First-principles data

Formula	System	Theory	Bond length of the newly formed Hf–F bond in the product state [Å]
hydroxylated monoclinic HfO2(-111), with 2.3 terminal OH, 2.3 bridging OH and 2.3 H2O per nm²	etch step *Hf + *OH + HF(g) + NH3(g) → *Hf-F + H2O(g) + NH3(g) (HF turning OH into H2O, with NH3 as the proton's relay), 1.31 nm² cell	r2SCAN+rVV10	1.98